With MACE-MPA-0 (machine-learned potential), we obtain for BSi2As (I-42d) a lowest optical phonon at the zone centre (negative if imaginary) of 94.93 cm⁻¹.

Calculations on Ti2TaW5 (C2/m) (+4.5% biaxial strain in the (001) plane) with PET-OMAD-S (machine-learned potential) yield a lowest optical phonon at the zone centre (negative if imaginary) of 105.4 cm⁻¹.

Calculations on tetragonal RbNa2TaSe4 (I-42m) (at 4 GPa) with r2SCAN yield a lowest optical phonon at the zone centre (negative if imaginary) of 42.03 cm⁻¹, a mean electronic relative permittivity of 4.511, a long-wavelength refractive index (mean over directions) of 2.124 and a birefringence (extraordinary less ordinary index) of -0.016.

Calculations on tetragonal LaCuOS (lanthanum copper oxysulfide) (P4/nmm) with r2SCAN yield a lowest optical phonon at the zone centre (negative if imaginary) of 62.53 cm⁻¹.

Calculations on monoclinic Ca4Si2Se7S (Pm) with r2SCAN yield a lowest optical phonon at the zone centre (negative if imaginary) of 26.56 cm⁻¹, a mean electronic relative permittivity of 5.364 and a long-wavelength refractive index (mean over directions) of 2.316.

With r2SCAN, we obtain for MgScSe2 (R-3m) a lowest optical phonon at the zone centre (negative if imaginary) of 132.8 cm⁻¹, a resistivity from phonons at 300 K (in the basal plane) of 41.75 μΩ cm, a resistivity from phonons at 300 K (along c) of 68.92 μΩ cm, an electron-phonon coupling constant λ of 0.409 and an electrons' mean free path at 300 K of 3.841 nm.

Calculations on cubic CdO (cadmium(II) oxide) (Fm-3m) (-1.5% biaxial strain in the (110) plane) with HSE06 yield a lowest optical phonon at the zone centre (negative if imaginary) of 240.8 cm⁻¹.

Calculations on monoclinic ZrTaPd10 (C2/m) with PET-OMat-S (machine-learned potential) yield a lowest optical phonon at the zone centre (negative if imaginary) of 74.77 cm⁻¹.

With PET-MAD-S 1.6 (machine-learned potential), we obtain for orthorhombic V2BC (Amm2) a lowest optical phonon at the zone centre (negative if imaginary) of 284.5 cm⁻¹.

With r2SCAN, we obtain for monoclinic MoW3O12 (Pm) (+1.6% biaxial strain in the (001) plane) a lowest optical phonon at the zone centre (negative if imaginary) of -212.4 cm⁻¹.

With r2SCAN, we obtain for Ga3As2Sb (Pmn21) a lowest optical phonon at the zone centre (negative if imaginary) of 51.07 cm⁻¹, a mean lattice thermal conductivity at 300 K of 20.58 W/(m K) and a mean lattice thermal conductivity at 300 K with a single isotope of each element of 20.97 W/(m K).

With rVV10, we obtain for trigonal Ge2SSe2Te (P3m1) a lowest optical phonon at the zone centre (negative if imaginary) of 17.11 cm⁻¹.

Calculations on rhombohedral Sn2Si2Ge (R3m) with PET-OMat-S (machine-learned potential) yield a lowest optical phonon at the zone centre (negative if imaginary) of 35.61 cm⁻¹.

With PBEsol, we obtain for trigonal RbLiSnCl6 (P312) (at 1 GPa) a lowest optical phonon at the zone centre (negative if imaginary) of 44.76 cm⁻¹, a mean electronic relative permittivity of 2.844, a long-wavelength refractive index (mean over directions) of 1.686 and a birefringence (extraordinary less ordinary index) of -0.088.

With r2SCAN, we obtain for tetragonal GaAlP2 (P-4m2) a lowest optical phonon at the zone centre (negative if imaginary) of 133.8 cm⁻¹, a mean lattice thermal conductivity at 300 K of 53.50 W/(m K), a lattice thermal conductivity across the c axis at 300 K of 57.10 W/(m K), a lattice thermal conductivity along the c axis at 300 K of 46.29 W/(m K) and a mean lattice thermal conductivity at 300 K with a single isotope of each element of 55.12 W/(m K).

With HSE06, we obtain for rhombohedral CuAlTe2 (copper aluminum telluride) (R3m) (+4.5% uniaxial strain along [1-100]) a lowest optical phonon at the zone centre (negative if imaginary) of 41.34 cm⁻¹.